{"compound": "AlTiSiN", "space_group": "P63mc", "system": "(10-10) surface, 4.9 Å film", "method": "DFT (PBEsol)", "remark": "doubtful: a label or description may not fit the structure that was computed", "VBM depth below vacuum [eV]": 3.9}
{"compound": "Mn2FeGa", "space_group": "#225", "system": "(1 1 0) facet, film 8.2 angstroms in thickness", "method": "DFT (PBEsol)", "surface energy per unit area [J/m²]": 2.2}
{"compound": "La5P4Sb", "space_group": "#12", "system": "(1 0 0) facet, film 18.6 angstroms in thickness", "method": "DFT (r2SCAN)", "DOS within ~0.2 eV of EF [states/eV per atom]": 0.147}
{"compound": "NbMo3As6", "space_group": "#8", "system": "neutral missing Mo atom (VMo) (next to 6 As, 3 Mo and 2 Nb), supercell size: 30 atoms", "method": "HISS", "DOS within ~0.4 eV of EF [states/eV per atom]": 0.273}
{"compound": "WMo2ReS8", "space_group": "#8", "system": "free-standing 2D crystal, N = 2 layers", "method": "r2SCAN+D3(BJ)", "average nearest-neighbor distance ⟨dNN⟩ [Å]": 2.392, "thickness excluding van der Waals radii [Å]": 9.226, "mean spacing of neighbouring layers [Å]": 6.126}
{"compound": "MoMnGaC", "space_group": "#164", "method": "DFT (r2SCAN)", "DOS within ~0.2 eV of EF [states/eV per atom]": 0.363, "spin polarization P close to the Fermi level [%]": -28.05, "maximum atom-resolved spin moment [μ_B]": 2.476}
{"compound": "Na2CdSiSe4", "space_group": "#121", "method": "r2SCAN+rVV10", "hole conductivity effective mass (directional harmonic mean) [m₀]": 0.886}
{"compound": "CdZnSiGeAs4", "space_group": "#82", "method": "DFT (PBEsol)", "hole conductivity effective mass (directional harmonic mean) [m₀]": 0.083, "GH [GPa]": 35.21, "VRH Young's modulus [GPa]": 89.90, "stiffness matrix element C11 [GPa]": 100.7, "stiffness matrix element C12 [GPa]": 50.22, "stiffness matrix element C13 [GPa]": 52.03}
{"compound": "InAl3AsSb3", "space_group": "#8", "method": "PET-OMAD-S (machine-learned potential)", "GH [GPa]": 26.01, "VRH Young's modulus [GPa]": 66.67, "ν_VRH": 0.282, "theoretical Vickers hardness (Hv, empirical model) [GPa]": 3.927, "longitudinal wave velocity of the polycrystalline aggregate [km s⁻¹]": 4.308, "shear sound speed (polycrystalline) [km s⁻¹]": 2.375}
{"compound": "K2PbZrSe4", "space_group": "P2/m", "system": "P substituting for Se (6-fold site), 1 in 16", "method": "SevenNet-l3i5 (machine-learned potential)", "substitutional energy [eV]": 1.5}
{"compound": "Zn2SeTe", "space_group": "#8", "system": "(0 1 0) facet, film 8.3 angstroms in thickness", "method": "HISS", "E_vac − E_CBM [eV]": 3.2}
{"compound": "TaRuRhGe", "system": "(100) thin film, thickness of about 8 Å, with substitution of the outermost Rh by Co", "method": "vdW-DF-C09", "calculated band gap [eV]": 0.0}
{"compound": "La4BBrCl4", "space_group": "C2/m", "method": "r2SCAN+SOC", "DOS within ~0.2 eV of EF [states/eV per atom]": 0.439}
{"compound": "CaEuFe4Si4", "space_group": "#65", "method": "DFT (r2SCAN)", "remark": "doubtful: it relaxed to a cell whose proportions differ from the given one's by over 8%", "K0 [GPa]": 100}
{"compound": "Ti2In5", "space_group": "P4/mbm", "system": "(100) surface, 9.9 Å film", "method": "HSEsol", "work function Φ [eV]": 4.0}
{"compound": "Sr2CaPd4In3", "space_group": "C222", "system": "Ba substituting for Sr, 1 in 6", "method": "r2SCAN+SOC", "DOS within ~0.4 eV of EF [states/eV per atom]": 0.530}